First-principles data

Compound  System  Method  Instantaneous Ek of W in the surface-normal direction at 16.19 fs [eV]  Instantaneous Ek of W in the surface-normal direction at 31.59 fs [eV]  Instantaneous Ek of W in the surface-normal direction at 49.19 fs [eV]  Instantaneous Ek of W in the surface-normal direction at 71.19 fs [eV]  Instantaneous Ek of W in the surface-normal direction at 95.39 fs [eV]  Instantaneous Ek of W in the surface-normal direction at 125.19 fs [eV]
H-modified W(110) (1.2 H nm⁻² added to the bare surface)  recoil ejection of W from the surface, surface-normal outward recoil, Er = 11.1 eV, W with 10 W-W / 1 W-H bonds to the surface, 1.10 Å below the topmost atom, lateral cell 0.85 nm², 0 K, one trajectory  r²SCAN molecular dynamics  9.86  8.34  6.65  4.67  3.15  2.02